Simulation summary

wurtzite zinc monoxide in P6₃mc, No. 186, C_O center, charge -1, Cs symmetry | PBEsol at r2SCAN's lattice | mean separation of the defect's carbon atom from 4 neighbouring zinc atoms 1.941 Å